Compound, System, Theory, H-O distance at the transition state (a bond that the reaction forms) [Å], O-Hf distance at the transition state (a bond that the reaction forms) [Å], H-O distance at the transition state (a bond that the reaction breaks) [Å], Lower bound on the transition state's imaginary frequency [cm-1]
bare monoclinic HfO2(-111), "reaction H2O → OH* + H* (dissociative adsorption), 1.31 nm² cell", r²SCAN+rVV10, 1.26, 2.18, 1.21, 691